Calculated properties

Ag2PbBeS4 (space group I-4)
functional: r2SCAN+rVV10
bulk modulus: 65 GPa

Ag11V12O36 (space group Cm)
functional: r²SCAN
bulk modulus: 84 GPa

U2Zr7C5N4 (space group Immm)
functional: r²SCAN
bulk modulus: 228 GPa

VIrGe (space group F-43m)
functional: r²SCAN
bulk modulus: 205 GPa

Sb9Te4 (space group R-3m)
functional: r2SCAN+D4
bulk modulus: 37 GPa

Mg3(SO4)2(SeO4) (space group Cmcm)
functional: r²SCAN
bulk modulus: 73 GPa

Ni3Pt13Cu2 (space group Cmmm)
functional: r²SCAN
bulk modulus: 246 GPa

CuMg6Ni11O18 (space group P-1)
functional: r2SCAN+U
bulk modulus: 194 GPa

Ba8Pd2Au3 (space group C2/m)
functional: r2SCAN+rVV10
bulk modulus: 17 GPa

La5In3O (space group I4/mcm)
functional: r²SCAN
bulk modulus: 46 GPa

Nb4Al4Si4C11 (space group P3m1)
functional: r²SCAN
bulk modulus: 230 GPa

Ca4La5Ge10 (space group Cmmm)
functional: r²SCAN
bulk modulus: 61 GPa